Calculated properties

## C (carbon) (No. 227), Cu substitutional, defect density 1e20 cm-3, -1 charge state, 2 unpaired spins, electron-phonon scattering not included
r²SCAN + T-matrix and Boltzmann transport results
remark: this method missed its lab check on dopants that give free carriers; leaves out scattering by the defect's spin or reorientation; rough, as its spin state depends on the k-points
average phonon-defect scattering rate at 4 THz due to force-constant changes only: 2.3 ns⁻¹
average phonon-defect scattering rate at 6 THz due to force-constant changes only: 17 ns⁻¹
average phonon-defect scattering rate at 8 THz due to force-constant changes only: 99 ns⁻¹
average phonon-defect scattering rate at 12 THz due to force-constant changes only: 270 ns⁻¹
average phonon-defect scattering rate at 16 THz due to force-constant changes only: 200 ns⁻¹
average phonon-defect scattering rate at 24 THz due to force-constant changes only: 110 ns⁻¹

## c-boron arsenide, substitutional P impurity at the B site, N_defect = 1e20 cm^-3, charge state +2, free-carrier scattering omitted
PBEsol (partly with r²SCAN force constants) + T-matrix and Boltzmann transport results
remark: the same calculation in r2SCAN missed its lab check on dopants that give free carriers; from a small supercell, whose images affect the defect strongly
average phonon-defect scattering rate at 1.5 THz due to force-constant changes only: 0.056 ns⁻¹
average phonon-defect scattering rate at 2 THz due to force-constant changes only: 0.22 ns⁻¹
average phonon-defect scattering rate at 3 THz due to force-constant changes only: 2.0 ns⁻¹
average phonon-defect scattering rate at 4 THz due to force-constant changes only: 26 ns⁻¹
average phonon-defect scattering rate at 6 THz due to force-constant changes only: 28 ns⁻¹
average phonon-defect scattering rate at 8 THz due to force-constant changes only: 15 ns⁻¹

## ZnInGaO4 (R3m), Sc on In's site, ordered model, neutral, 1e20 defects/cm³
HSE06 (partly with r²SCAN force constants) + T-matrix and Boltzmann transport results
remark: the same calculation in r2SCAN missed its lab check; the real, disordered material conducts heat much less well
average phonon-defect scattering rate at 0.5 THz due to force-constant changes only: 0.00018 ns⁻¹
average phonon-defect scattering rate at 1 THz due to force-constant changes only: 0.0027 ns⁻¹
average phonon-defect scattering rate at 1.5 THz due to force-constant changes only: 0.017 ns⁻¹
average phonon-defect scattering rate at 2 THz due to force-constant changes only: 0.081 ns⁻¹
average phonon-defect scattering rate at 3 THz due to force-constant changes only: 14 ns⁻¹
average phonon-defect scattering rate at 4 THz due to force-constant changes only: 8.3 ns⁻¹

## α-Ga2O3 (R-3c), interstitial Fe, charge +2, 4 unpaired electrons, no free-carrier scattering, 1e20 defects/cm³
PBEsol (partly with r²SCAN force constants) + T-matrix and Boltzmann transport results
remark: the same calculation in r2SCAN missed its lab check on dopants that give free carriers; the defect's scattering is probably a little low; leaves out scattering by the defect's spin or reorientation
average phonon-defect scattering rate at 1.5 THz due to force-constant changes only: 8.9 ns⁻¹
average phonon-defect scattering rate at 2 THz due to force-constant changes only: 34 ns⁻¹
average phonon-defect scattering rate at 3 THz due to force-constant changes only: 210 ns⁻¹
average phonon-defect scattering rate at 4 THz due to force-constant changes only: 130 ns⁻¹
average phonon-defect scattering rate at 6 THz due to force-constant changes only: 150 ns⁻¹
average phonon-defect scattering rate at 8 THz due to force-constant changes only: 210 ns⁻¹

## 3C-silicon carbide, substitutional Br impurity at the C site, N_defect = 1e20 cm^-3, charge state +3, free-carrier scattering omitted
r²SCAN + T-matrix and Boltzmann transport results
remark: this method missed its lab check on dopants that give free carriers; the defect's scattering is probably a little low
average phonon-defect scattering rate at 2 THz due to force-constant changes only: 0.10 ns⁻¹
average phonon-defect scattering rate at 3 THz due to force-constant changes only: 0.58 ns⁻¹
average phonon-defect scattering rate at 4 THz due to force-constant changes only: 2.2 ns⁻¹
average phonon-defect scattering rate at 6 THz due to force-constant changes only: 26 ns⁻¹
average phonon-defect scattering rate at 8 THz due to force-constant changes only: 170 ns⁻¹
average phonon-defect scattering rate at 12 THz due to force-constant changes only: 92 ns⁻¹

## zinc-blende gallium arsenide, substitutional Sb impurity at the Ga site, charge state +1, 1 unpaired electron, free-carrier scattering neglected, defect concentration 1 × 10²⁰ cm⁻³
PBEsol (partly with r²SCAN force constants) + T-matrix and Boltzmann transport results
remark: the same calculation in r2SCAN missed its lab check on dopants that give free carriers; the defect's scattering is probably a little low; leaves out scattering by the defect's spin or reorientation; from a small supercell, whose images affect the defect strongly
average phonon-defect scattering rate at 0.5 THz due to force-constant changes only: 0.18 ns⁻¹
average phonon-defect scattering rate at 1 THz due to force-constant changes only: 5.6 ns⁻¹
average phonon-defect scattering rate at 1.5 THz due to force-constant changes only: 120 ns⁻¹
average phonon-defect scattering rate at 2 THz due to force-constant changes only: 59 ns⁻¹
average phonon-defect scattering rate at 3 THz due to force-constant changes only: 34 ns⁻¹
average phonon-defect scattering rate at 4 THz due to force-constant changes only: 6.7 ns⁻¹

## zincite (zinc oxide), substitutional H impurity at the O site, N_defect = 1e20 cm^-3, charge state +1, free-carrier scattering omitted
r²SCAN + T-matrix and Boltzmann transport results
remark: this method missed its lab check on dopants that give free carriers; the defect's scattering is probably a little low; the longest shear waves are probably too slow; rough, as an atom is too loosely held to be harmonic
average phonon-defect scattering rate at 0.5 THz due to force-constant changes only: 0.15 ns⁻¹
average phonon-defect scattering rate at 1 THz due to force-constant changes only: 120 ns⁻¹

## BN (boron nitride) (No. 216), substitutional Fe impurity at the B site, neutral defect with 5 unpaired electrons, concentration 1 × 10²⁰ cm⁻³
r²SCAN + T-matrix and Boltzmann transport results
remark: this method missed its lab check; leaves out scattering by the defect's spin or reorientation
average phonon-defect scattering rate at 3 THz due to force-constant changes only: 0.15 ns⁻¹
average phonon-defect scattering rate at 4 THz due to force-constant changes only: 0.51 ns⁻¹
average phonon-defect scattering rate at 6 THz due to force-constant changes only: 3.1 ns⁻¹
average phonon-defect scattering rate at 8 THz due to force-constant changes only: 14 ns⁻¹
average phonon-defect scattering rate at 12 THz due to force-constant changes only: 180 ns⁻¹
average phonon-defect scattering rate at 16 THz due to force-constant changes only: 130 ns⁻¹

## monoclinic hafnium oxide (No. 14), substitutional Sc impurity at the Hf site, N_defect = 1e20 cm^-3, charge state -1, free-carrier scattering omitted
HSE06 (partly with r²SCAN force constants) + T-matrix and Boltzmann transport results
remark: the same calculation in r2SCAN missed its lab check on dopants that give free carriers; the defect's scattering is probably a little low; the host's anharmonic force constants fit less well than usual
average phonon-defect scattering rate at 1.5 THz due to force-constant changes only: 0.31 ns⁻¹
average phonon-defect scattering rate at 2 THz due to force-constant changes only: 1.2 ns⁻¹
average phonon-defect scattering rate at 3 THz due to force-constant changes only: 11 ns⁻¹
average phonon-defect scattering rate at 4 THz due to force-constant changes only: 20 ns⁻¹
average phonon-defect scattering rate at 6 THz due to force-constant changes only: 30 ns⁻¹
average phonon-defect scattering rate at 8 THz due to force-constant changes only: 20 ns⁻¹

## wurtzite gallium nitride (No. 186), substitutional O impurity at the N site, N_defect = 1e20 cm^-3, charge state +1, free-carrier scattering omitted
PBEsol (partly with r²SCAN force constants) + T-matrix and Boltzmann transport results
remark: the same calculation in r2SCAN missed its lab check on dopants that give free carriers; the defect's scattering is probably a little low
average phonon-defect scattering rate at 1 THz due to force-constant changes only: 0.0051 ns⁻¹
average phonon-defect scattering rate at 1.5 THz due to force-constant changes only: 0.030 ns⁻¹
average phonon-defect scattering rate at 2 THz due to force-constant changes only: 0.11 ns⁻¹
average phonon-defect scattering rate at 3 THz due to force-constant changes only: 1.0 ns⁻¹
average phonon-defect scattering rate at 4 THz due to force-constant changes only: 12 ns⁻¹
average phonon-defect scattering rate at 6 THz due to force-constant changes only: 16 ns⁻¹

## diamond-cubic Ge (Fd-3m), interstitial Mg, charge +2, no free-carrier scattering, 1e20 defects/cm³
HSE06 (partly with r²SCAN force constants) + T-matrix and Boltzmann transport results
remark: the same calculation in r2SCAN missed its lab check on dopants that give free carriers
average phonon-defect scattering rate at 0.5 THz due to force-constant changes only: 0.0021 ns⁻¹
average phonon-defect scattering rate at 1 THz due to force-constant changes only: 0.046 ns⁻¹
average phonon-defect scattering rate at 1.5 THz due to force-constant changes only: 0.38 ns⁻¹
average phonon-defect scattering rate at 2 THz due to force-constant changes only: 9.4 ns⁻¹
average phonon-defect scattering rate at 3 THz due to force-constant changes only: 37 ns⁻¹
average phonon-defect scattering rate at 4 THz due to force-constant changes only: 40 ns⁻¹

## beta-silicon nitride, substitutional Ca impurity at the Si site, N_defect = 1e20 cm^-3, charge state -2, free-carrier scattering omitted
PBEsol (partly with r²SCAN force constants) + T-matrix and Boltzmann transport results
remark: the same calculation in r2SCAN missed its lab check on dopants that give free carriers; the defect's scattering is probably a little low; this method makes the pure crystal's conductivity far too high
average phonon-defect scattering rate at 2 THz due to force-constant changes only: 12 ns⁻¹
average phonon-defect scattering rate at 3 THz due to force-constant changes only: 180 ns⁻¹
average phonon-defect scattering rate at 4 THz due to force-constant changes only: 220 ns⁻¹
average phonon-defect scattering rate at 6 THz due to force-constant changes only: 250 ns⁻¹
average phonon-defect scattering rate at 8 THz due to force-constant changes only: 200 ns⁻¹
average phonon-defect scattering rate at 12 THz due to force-constant changes only: 140 ns⁻¹

## bixbyite indium oxide (No. 206), substitutional Ag impurity at the In site, In position of site symmetry C2, charge state 0, defect density 1E20/cm³
PBEsol (partly with r²SCAN force constants) + T-matrix and Boltzmann transport results
remark: the same calculation in r2SCAN missed its lab check; the change in the bonds probably reaches beyond the atoms calculated
average phonon-defect scattering rate at 0.5 THz due to force-constant changes only: 0.016 ns⁻¹
average phonon-defect scattering rate at 1 THz due to force-constant changes only: 0.23 ns⁻¹
average phonon-defect scattering rate at 1.5 THz due to force-constant changes only: 1.1 ns⁻¹
average phonon-defect scattering rate at 2 THz due to force-constant changes only: 4.2 ns⁻¹
average phonon-defect scattering rate at 3 THz due to force-constant changes only: 22 ns⁻¹
average phonon-defect scattering rate at 4 THz due to force-constant changes only: 30 ns⁻¹

## B3 aluminum arsenide, substitutional Si impurity at the As site, N_defect = 1e20 cm^-3, charge state -1, free-carrier scattering omitted
HSE06 (partly with r²SCAN force constants) + T-matrix and Boltzmann transport results
remark: the same calculation in r2SCAN missed its lab check on dopants that give free carriers; the defect's scattering is probably a little low
average phonon-defect scattering rate at 0.5 THz due to force-constant changes only: 0.0014 ns⁻¹
average phonon-defect scattering rate at 1 THz due to force-constant changes only: 0.025 ns⁻¹
average phonon-defect scattering rate at 1.5 THz due to force-constant changes only: 0.14 ns⁻¹
average phonon-defect scattering rate at 2 THz due to force-constant changes only: 0.68 ns⁻¹
average phonon-defect scattering rate at 3 THz due to force-constant changes only: 15 ns⁻¹
average phonon-defect scattering rate at 4 THz due to force-constant changes only: 11 ns⁻¹

## cubic boron phosphide, substitutional Y impurity at the B site, neutral charge state, relaxed off-site Y, defect density 1e20 cm^-3
PBEsol (partly with r²SCAN force constants) + T-matrix and Boltzmann transport results
remark: the same calculation in r2SCAN missed its lab check; from a small supercell, whose images affect the defect strongly
average phonon-defect scattering rate at 1.5 THz due to force-constant changes only: 0.32 ns⁻¹
average phonon-defect scattering rate at 2 THz due to force-constant changes only: 1.3 ns⁻¹
average phonon-defect scattering rate at 3 THz due to force-constant changes only: 280 ns⁻¹
average phonon-defect scattering rate at 4 THz due to force-constant changes only: 23 ns⁻¹
average phonon-defect scattering rate at 6 THz due to force-constant changes only: 150 ns⁻¹
average phonon-defect scattering rate at 8 THz due to force-constant changes only: 130 ns⁻¹

## w-aluminum nitride, substitutional Co impurity at the Al site, neutral defect with 4 unpaired electrons, concentration 1 × 10²⁰ cm⁻³
r²SCAN + T-matrix and Boltzmann transport results
remark: this method missed its lab check; leaves out scattering by the defect's spin or reorientation
average phonon-defect scattering rate at 2 THz due to force-constant changes only: 0.11 ns⁻¹
average phonon-defect scattering rate at 3 THz due to force-constant changes only: 0.56 ns⁻¹
average phonon-defect scattering rate at 4 THz due to force-constant changes only: 1.8 ns⁻¹
average phonon-defect scattering rate at 6 THz due to force-constant changes only: 35 ns⁻¹
average phonon-defect scattering rate at 8 THz due to force-constant changes only: 56 ns⁻¹
average phonon-defect scattering rate at 12 THz due to force-constant changes only: 42 ns⁻¹